ScAsSeTe2 (R-3m) (on the lattice of ScSbSeTe2) was studied in HSE06+D3(BJ), where its computed Eg^dir equals 1.055 eV.
Within DFT-PBEsol, monoclinic Mg4MnCd3S4Te4 (Cm, No. 8) (uniaxial strain ∥ [010]: +3%) (remark: doubtful) is found to have a mh* (harmonic average over directions) of 0.473 m₀.
tetragonal germanium carbide (P-4m2, No. 115) (in the SiC lattice) was studied in LDA+SOC, where its near-Fermi-level density of states (DOS, window half-width ≈ 0.2 eV) equals 0.300 states/eV per atom.
rhombohedral NaScAg2Cl6 (R3, No. 146) (P = 1.5 GPa) was studied in DFT-HSE06, where its computed bandgap equals 4.53 eV.
tetragonal SrLi4Ge3 (P4/mmm, No. 123) was studied in HSE12s+SOC, where its cell volume per atom equals 21.1 Å3/atom.
Within rVV10, monoclinic C2H5N7O4 (P21/c, No. 14) is found to have a computed bandgap of 2.12 eV.
Within DFT-r2SCAN, monoclinic Mg2Mn2S3Se (C2/m, No. 12) is found to have a largest local magnetic moment (spin contribution) of 4.222 μ_B.
Within DFT-PBEsol, monoclinic HfTi3O8 (Cm, No. 8) ((001) plane strained biaxially by +1%) is found to have an effective mass of electrons of 0.69 m₀.